Calculated properties

crystal & case & theory & remark & result \\
\hline
AbC CaB-derived SnSSe/SnS2 bilayer with the upper SnSSe layer translated by 5/6 of the long diagonal, S-Sn-Se from the bottom & heterostructure strained to a common lattice, labels start at the bottom plane, capital letters mark anions, AbC AbC stacking sits at 1/3 & r2SCAN+rVV10 & not checked against measurements & E − E(AbC AbC) 53.18 meV per unit cell; vdW gap d_vdW (atomic plane to atomic plane) 3.497 angstrom; change in electrostatic potential from the bottom vacuum to the top vacuum 300.7 mV \\
parallel bilayer of CdI2-type ZnCl2 on HfS2 in AbC BcA stacking & sites labeled bottom to top, uppercase for anions and lowercase for cations, strained to the same lattice parameter & optB86b-vdW & not checked against measurements & E − E(AbC AbC) 9.64 meV per unit cell; vdW gap d_vdW (atomic plane to atomic plane) 3.103 angstrom; change in electrostatic potential from the bottom vacuum to the top vacuum 48.2 mV; interlayer shear mode frequency in the rigid-layer approximation 13.7 1/cm; layer-breathing phonon frequency with the layers treated as rigid 34.1 1/cm \\
a bilayer of HfSSe (Se-Hf-S from the bottom) on HfSSe (S-Hf-Se from the bottom) with its upper layer shifted 5/12 of the cell's long diagonal from AbC CaB stacking & sites lettered from the bottom, anions in capitals, AbC AbC is at 1/3 & r2SCAN+rVV10 & not checked against measurements & E − E(AbC AbC) 11.79 meV per unit cell; vdW gap d_vdW (atomic plane to atomic plane) 3.202 angstrom \\
bilayer of ZrSSe (Se-Zr-S from the bottom) on PtSe2 in AbC CaB stacking & sites labeled bottom to top, uppercase for anions and lowercase for cations, strained to the same lattice parameter & HSE06-D3(BJ) on r2SCAN+rVV10 geometries & not checked against measurements; sensitive to the layer spacing, which this method didn't relax & E − E(AbC AbC) 170.23 meV per unit cell \\
bilayer of PtSSe (Se-Pt-S from the bottom) on ZrS2 in AbC CaB stacking & sites labeled bottom to top, uppercase for anions and lowercase for cations, strained to the same lattice parameter & rev-vdW-DF2 & not checked against measurements; sensitive to the choice of valence shells & E − E(AbC AbC) 88.85 meV per unit cell; vdW gap d_vdW (atomic plane to atomic plane) 3.573 angstrom \\